Computed values

| compound | symmetry | case | functional | isotropic HFCC for ¹³C [MHz] | dipolar part of the ¹³C hyperfine interaction, (A∥ − A_iso)/2 [MHz] | site spin magnetisation (Voronoi-cell integration) [electrons] | integrated s spin density inside the atomic PAW sphere [electrons] | atomic p spin population ρp (PAW sphere) [electrons] |
|---|---|---|---|---|---|---|---|---|
| 4H-carborundum | P6₃mc | W replacing Si, 4H polytype, charge -1, spin 3/2, on the hexagonal site of Si, about C3v symmetry, nucleus: C with 3 Si at 1.84 to 1.85 Å and 1 W at 2.09 Å, 2.09 Å from the atom with the most spin | HSE06 hybrid DFT | -8.13 | 0.34 | 0.097 | -0.003 | 0.004 |